Calculations on cubic CoAl (space group No. 221) (stretched along [111] with all other stress components relaxed to a constant 2 GPa hydrostatic tension, stress and strain in excess of their hydrostatic values) with r²SCAN (remark: run without spin, though a magnetic state lies lower at the highest stress) yield a volume change at 30% tensile strain of 16.9 % and a volume change at 32.5% tensile strain of 18.1 %.